compound  symmetry  case  method  calculated electronic band gap [eV]
In5AlP5Sb  Pmm2  +1% uniaxial strain along [100]  HSE06  0.9